Calculated properties

When orthorhombic IrRuRh3NiAl6 (Fmmm) is calculated with PBE, the average bond length from Ir to its 8 closest atoms is 2.599 Å.